DFT results

Crystal  Space group  Case  Functional  Remark  Result
gas-phase dissociation i-C3F7I⁻ → i-C3F7⁻ + I  -  parent molecule: heptafluoro-2-iodopropane  ωB97M-V//ωB97X-D3(BJ)  not checked against measurements  dissociation energy at 0 K 1.29 eV
zinc-blende Si0.5Ge0.5  F-43m  Ge_{i}, ordered alloy, charge state +1, S = 1/2, approximately Cs symmetry  DD-PBE0 on HSE06 geometries  this charge is never the stable one  net spin on all the Ge atoms 0.38 electrons; net spin on all the Si atoms 0.62 electrons
lone Mo adatom on the In-alloyed Ru(0001) surface, with In in 25% of top-layer sites  -  -  RPBE  the same calculation in r2SCAN+rVV10 missed its lab check on metal adatoms; the added element's arrangement is assumed  adsorption energy from the free atom (negative if bound) -4.686 eV
encounter complex of RhCl(CO) and H2O en route to the oxidative-addition product RhH(OH)Cl(CO) in the gas phase  -  2S+1 = 3  ωB97X-D3(BJ)  -  entropy at 298 K and 1 bar relative to the separated reactants -111.4 J/(mol K); total Hirshfeld charge on the first reactant's atoms -0.09 e; net spin population on the first reactant's atoms 1.93
reaction 3 Al(CH3CH(CH2)CH3)3(g) + Cu(P(CH3)3)Cp(g) → CuAl2(s) + Al(CH3CH(CH2)CH3)2Cp(g) + 7 CH3C(CH2)CH3(g) + P(CH3)3(g) + 7/2 H2(g)  -  -  ωB97M-V with measured sublimation enthalpies and rev-vdW-DF2's formation energy of the solid  this method missed its lab check  reaction enthalpy at 298 K 3.76 eV
wurtzite ZnO  P63mc  V on Zn's site, charge +3, no free-carrier scattering, 1e20 defects/cm³  PBEsol (partly with r2SCAN force constants) + T-matrix and Boltzmann transport  the same calculation in r2SCAN missed its lab check on dopants that give free carriers; the defect's scattering is probably a little low  mean phonon-defect scattering rate from the force-constant change alone (1.5 THz) 5.1 ns⁻¹; mean phonon-defect scattering rate from the force-constant change alone (2 THz) 26 ns⁻¹; mean phonon-defect scattering rate from the force-constant change alone (3 THz) 120 ns⁻¹; mean phonon-defect scattering rate from the force-constant change alone (4 THz) 100 ns⁻¹
α-cristobalite SiO2(101) surface with 4.9 single silanol groups per nm²  -  N atom (in C5H15N2Si; bonded to 2 C and Si; accepting an H bond from O) of the adsorbed product of the step O-H* + SiMe2(NMe2)2 → O-SiMe(NMe2)2* + CH4, surface coverage 0.61 nm⁻²  HSE06 ΔSCF on r2SCAN+rVV10 geometries  its lab check passed, but had no case like this; the product may have lower forms  core-level N 1s binding energy (from the vacuum level of the adsorbate-free surface, calibrated to one measured line) 404.48 eV
wz-GaN:Sr,Ti with 12.5% Sr and 12.5% Ti as percentages of all cation sites  -  unstressed, one Ga36Sr6Ti6N48 SQS, +P to −P along the lowest unconstrained path located, 48 f.u. switched  DFT-LDA  not checked against measurements  switching barrier 78.4 meV per formula unit
perovskite LaErO3  -  stress-free, space group Pnma, pseudocubic axes a ≤ b ≤ c, single domain at 0 K and fixed strain  DFT-LDA  -  lowest principal static permittivity 27.1; middle principal static permittivity 30.8; highest principal static permittivity 46.7
zero-bias MIM junction of FE Hf0.5Zr0.5O2(001) (Pca2_1) with W(110) on both sides  -  8 cation planes thick, ordered alloy, bcc W strained to fit the film, abrupt single-domain model, polarization counted from cubic fluorite, with 1/2 O removed for each outermost cation at its top interface, polarized toward the top interface  PBEsol on r2SCAN+rVV10 geometries  not checked against measurements  out-of-plane electric field in the film (negative if it opposes the polarization) -2.3 MV/cm
Ni adatom on Al/Ni-terminated D513 Ni2Al3(01-11)  -  unreconstructed surface, lowest-energy termination  r2SCAN + transition-state theory with r2SCAN vibrations  this method missed its lab check on pure metals' adatoms; a lower form of the defect may exist; uses lower magnetic states in which it wasn't relaxed; this ideal face wouldn't be stable in equilibrium  log10 of the defect's own diffusion coefficient in cm²/s at 300 °C (along [100]) -12.5; log10 of the surface mass-transport diffusivity δD in cm³/s at 100 °C (along [100], stoichiometric crystal) -43.5; log10 of the surface mass-transport diffusivity δD in cm³/s at 300 °C (along [100], stoichiometric crystal) -31.8; log10 of the surface mass-transport diffusivity δD in cm³/s at 400 °C (along [100], stoichiometric crystal) -28.5
TaN  Fm-3m  fully relaxed (110)[1-10] shear deformation  RPBE  not checked against measurements; in r2SCAN the structure is unstable, or nearly so, even before it's strained; earlier instabilities weren't tested  engineering shear strain at the peak stress 14 %